Calculated properties

Task: estimate the DD-RSH-CAM result for W on Y's site in YAl3N4 in Cm (an ordered alloy).
Answer: most positive stable charge 3 e and lowest stable charge state 0.00 e

Q: What does HSE06 give for a carbon dopant on a phosphorus site in cubic In4AsP3 in P-43m (alloy with ordered site occupancies) (remark: not checked against measurements)?
A: The most positive stable charge is 0.00 e and the lowest stable charge state is -1 e.

Q: What does r2SCAN with HSE06 band edges give for a boron dopant on an oxygen site in LiNbO3-type LiTaO3 (remark: a further charge may be stable)?
A: The most positive stable charge is 5 e and the lowest stable charge state is 2 e.

Q: What does r2SCAN+rVV10 with HSE06 band edges give for arsenic in an interstitial position in 2H-WS2 in P63/mmc (remark: a lower state may be missing)?
A: The most positive stable charge is 2 e and the lowest stable charge state is -1 e.

Q: What does HSE06 give for silicon in an interstitial position in bixbyite Dy2O3 (remark: a further charge may be stable; a lower state may be missing; this method missed its lab check)?
A: The most positive stable charge is 4 e and the lowest stable charge state is 0.00 e.

Q: What does r2SCAN+rVV10 with HSE06 band edges give for P on Mo's site in 2H-MoTe2 in P63/mmc (remark: this method missed its lab check)?
A: The most positive stable charge is 1 e and the lowest stable charge state is -1 e.

Task: estimate the DD-RSH-CAM result for a gold dopant on a titanium site in rutile TiO2 in P42/mnm (remark: a further charge may be stable).
Answer: most positive stable charge 1 e and lowest stable charge state -3 e

Q: What does r2SCAN+rVV10 with HSE06 band edges give for interstitial F in alpha-GeTe in R3m (remark: a lower state may be missing; a charge may not be stable; a further charge may be stable; this method missed its lab check)?
A: The most positive stable charge is 1 e and the lowest stable charge state is -1 e.

Task: estimate the HSE06 result for a chromium dopant on a gallium site in beta-Ga2O3 (Wyckoff position 4i, 6-fold coordinated by O, average bond length 2.00 Å) (remark: this method missed its lab check).
Answer: most positive stable charge 1 e and lowest stable charge state 0.00 e

Q: What does HSE06 give for a lithium dopant on a magnesium site in rutile MgF2 (remark: a further charge may be stable; not checked against measurements)?
A: The most positive stable charge is 0.00 e and the lowest stable charge state is -1 e.

Q: What does HSE06 give for sodium in an interstitial position in zincblende CdS in F-43m (remark: a lower state may be missing; this method missed its lab check)?
A: The most positive stable charge is 1 e and the lowest stable charge state is 0.00 e.

Task: estimate the r2SCAN with HSE06 band edges result for carbon in an interstitial position in diamond-cubic Ge (remark: a lower state may be missing; this method missed its lab check).
Answer: most positive stable charge 1 e and lowest stable charge state -1 e

Q: What does HSE06 give for a nitrogen dopant on a selenium site in zincblende ZnSe in F-43m (remark: not checked against measurements)?
A: The most positive stable charge is 0.00 e and the lowest stable charge state is -1 e.

Task: estimate the DD-RSH-CAM result for a palladium dopant on a magnesium site in B1 MgO.
Answer: most positive stable charge 2 e and lowest stable charge state -2 e

Task: estimate the r2SCAN+rVV10 with HSE06 band edges result for O on Se's site in cristobalite-like GeSe2 in I-42d (remark: a further charge may be stable).
Answer: most positive stable charge 0.00 e

Task: estimate the DD-RSH-CAM result for boron in an interstitial position in wurtzite BeO in P63mc (remark: a lower state may be missing; the guest may have taken a host atom's site; this method missed its lab check).
Answer: most positive stable charge 3 e

Q: What does DD-RSH-CAM give for an iron dopant on an aluminum site in zincblende AlAs (remark: this method missed its lab check)?
A: The most positive stable charge is 0.00 e and the lowest stable charge state is -1 e.

Q: What does DD-RSH-CAM give for a titanium dopant on an indium site in cubic InP in F-43m (remark: this method missed its lab check)?
A: The most positive stable charge is 1 e and the lowest stable charge state is 0.00 e.

Task: estimate the HSE06 result for zinc in an interstitial position in zincblende GeSi in F-43m (remark: a lower state may be missing; a further charge may be stable; a charge may not be stable; this method missed its lab check).
Answer: most positive stable charge 2 e

Q: What does DD-RSH-CAM give for Mg on In's site in zinc-blende InAs in F-43m (remark: this method missed its lab check)?
A: The most positive stable charge is 0.00 e and the lowest stable charge state is -1 e.

Task: estimate the DD-RSH-CAM result for a niobium dopant on a gallium site in rhombohedral ZnInGaO4 in R3m (remark: a further charge may be stable).
Answer: most positive stable charge 2 e and lowest stable charge state 0.00 e

Q: What does r2SCAN with HSE06 band edges give for a selenium dopant on an oxygen site in alpha-quartz SiO2 (remark: a charge may not be stable; the carriers may be the host's own)?
A: The most positive stable charge is 2 e and the lowest stable charge state is -2 e.

Q: What does DD-RSH-CAM give for tungsten in an interstitial position in beta-MoSi2 (remark: a lower state may be missing; a charge may not be stable; a further charge may be stable; this method missed its lab check)?
A: The most positive stable charge is 2 e and the lowest stable charge state is 0.00 e.

Q: What does r2SCAN with HSE06 band edges give for interstitial B in MgAl2O4 spinel in Fd-3m (remark: a lower state may be missing; a further charge may be stable)?
A: The most positive stable charge is 3 e.

Task: estimate the DD-RSH-CAM result for Pb on Zn's site in Zn2SnO4 in P4122 (on the 4c site with 4 O neighbours at a mean 1.99 Å) (remark: a further charge may be stable).
Answer: most positive stable charge 2 e and lowest stable charge state 0.00 e

Task: estimate the DD-RSH-CAM result for interstitial Cr in InAl7N8 in Cm (an ordered alloy) (remark: a lower state may be missing; a further charge may be stable; this method missed its lab check).
Answer: most positive stable charge 3 e and lowest stable charge state 0.00 e

Q: What does r2SCAN with HSE06 band edges give for a hafnium dopant on a zinc site in orthorhombic MgZnO2 in Pmc21 (alloy with ordered site occupancies) (remark: a further charge may be stable)?
A: The most positive stable charge is 2 e and the lowest stable charge state is 1 e.

Q: What does DD-RSH-CAM give for gold in an interstitial position in cubic In2O3 (remark: a lower state may be missing; a further charge may be stable; a charge may not be stable; the carriers may be the host's own; this method missed its lab check)?
A: The most positive stable charge is 5 e.

Q: What does DD-RSH-CAM give for a carbon dopant on a selenium site in α-As2Se3 (4e Wyckoff site, 2 As neighbours, mean distance 2.41 Å) (remark: a further charge may be stable; a lower state may be missing)?
A: The most positive stable charge is 0.00 e and the lowest stable charge state is -2 e.

Q: What does DD-RSH-CAM give for an arsenic dopant on a scandium site in cubic Sc2O3 in Ia-3 (8a site, CN = 6 (O), d_avg = 2.12 Å) (remark: a further charge may be stable)?
A: The most positive stable charge is 2 e and the lowest stable charge state is 0.00 e.

Q: What does r2SCAN with HSE06 band edges give for Fe on Si's site in 4H-SiC in P63mc (on the 2b site with 4 C neighbours at a mean 1.89 Å) (remark: a further charge may be stable; this method missed its lab check)?
A: The most positive stable charge is 2 e.

Q: What does r2SCAN with HSE06 band edges give for boron in an interstitial position in alpha-Si3N4 (remark: a lower state may be missing)?
A: The most positive stable charge is 3 e and the lowest stable charge state is -3 e.